Simulation summary

1. Hf2PtTe6 (space group P-3m1): MS0 density of states within about 0.2 eV of the Fermi energy 0.259 states/eV per atom
2. V4PdZn (space group P4/mmm), lattice parameters set to V4NiZn values: DFT (LDA) density of states within about 0.2 eV of the Fermi energy 0.980 states/eV per atom